formula & case & method & remark & result \\
\hline
α-cristobalite SiO$_2$(101) surface with 4.9 single silanol groups per nm² & band of the rock of CH3 bonded to C (mixed with the C-C stretch of CH3 bonded to C; the 3rd highest in wavenumber of 5 such; 6 modes per cell) at the reacting site after the step O-H* + Hf(OiPr)4 → O-Hf(OiPr)3* + iPrOH, 1.6 nm² cell & rev-vdW-DF2 & not checked against measurements; the product may have lower forms & infrared intensity (per cell, field normal to the surface) 1.9 km/mol \\
Si(001)-2×1 with adsorbed H on all spectator sites & band of the antisymmetric deformation of SiH3 bonded to Si (4 modes per cell) at the reacting site after the step Si2H6(g) → SiH3* + SiH3* (at the two atoms of one dimer (bare Si and bare Si)), 2.4 nm² cell & r²SCAN+rVV10 & not checked against measurements; the product may have lower forms & infrared intensity (per cell, field normal to the surface) 4.7 km/mol \\
adsorbate-free Ir(111) & band of the rock of CH3 bonded to Ga (the 3rd highest in wavenumber of 3 such; one mode per cell) at the reacting site after the step GaMe3 → GaMe2* + Me*, 1.0 nm² cell & r²SCAN+rVV10 & not checked against measurements; the product may have lower forms & infrared intensity (per cell, field normal to the surface) 0.0 km/mol \\
β-Si3N4(0001) with 6.0 NH2 and 6.0 NH per nm² & band of the scissor of NH2 bonded to Si (4 modes per cell) at the reacting site before the step N-H* + Hf(MeCp)2Me(OMe) → N-Hf(MeCp)2(OMe)* + CH4, 1.5 nm² cell & PBEsol & not checked against measurements; rough, from few k-points & infrared intensity (per cell, summed over both in-plane directions) 38 km/mol \\